Calculations on the In_Mg defect in MgScPt (P31m) (on 1 of 9 sublattice sites) with PBEsol yield a density of states N(E) averaged over approximately EF ± 0.4 eV of 0.741 states/eV per atom. Calculations on the Ga_Al defect in L12 Pt3Al (on 1 of 8 sublattice sites) with r2SCAN+SOC yield a density of states N(E) averaged over approximately EF ± 0.4 eV of 0.565 states/eV per atom. Calculations on the Sn_Ga defect in Y5Ir2Ga (Fmmm) (on 1 of 4 sublattice sites) with HSE06 yield a density of states N(E) averaged over approximately EF ± 0.4 eV of 0.764 states/eV per atom. With r2SCAN-L, we obtain for Th7Te12 (P-6) a density of states N(E) averaged over approximately EF ± 0.4 eV of 0.473 states/eV per atom. With LDA, we obtain for the Cu_Co defect in Co3NiAs3S5 (R3) (on 1 of 6 sublattice sites) a density of states N(E) averaged over approximately EF ± 0.4 eV of 0.486 states/eV per atom. With r2SCAN, we obtain for Zr substituting for Hf (site 2 of 2) in Hf2Ta5NbC8 (R3m) (16.7% Zr) a density of states N(E) averaged over approximately EF ± 0.4 eV of 0.276 states/eV per atom. With PBEsol, we obtain for Hf3Cu6Ga5 (C2/m) a density of states N(E) averaged over approximately EF ± 0.4 eV of 0.407 states/eV per atom. With r2SCAN+rVV10, we obtain for the As_Ge defect in Fe4IrCoGe2 (P-4m2) (on 1 of 8 sublattice sites) a density of states N(E) averaged over approximately EF ± 0.4 eV of 0.536 states/eV per atom, a spin polarization P close to the Fermi level of -23.05 % and a largest single-site spin moment (m_max) of 2.959 Bohr magnetons.